Calculated properties

amorphous InZnO_x (In/Zn = 1/2), H atom (neighbours Zn at 1.62 Å (which has 3 O), Zn at 1.94 Å (4 O); nearest O at 2.39 and 2.67 Å) at an O vacancy holding one H (charge -1; as H on metal; the missing O was bonded to 2 In and 2 Zn; nearest metals In at 1.9 Å, Zn at 2.1 Å, Zn at 2.1 Å, In at 2.2 Å and Zn at 3.5 Å)
functional: r2SCAN
remark: such values missed their lab check, which had only other elements; a learned potential made the glass; it may ionize in a larger cell; metals trap two of the electrons, and in HSE06 such forms are almost never as stable as charge +1
quadrupole coupling C_Q of ²H: 0.064 MHz
field-gradient asymmetry η: 0.02